DFT results

With rev-vdW-DF2, we obtain for SSe7Sn3Ti (space group Pm) ((001) biaxial strain, ε = -0.8%) a volume of 24.6 Å³ per atom.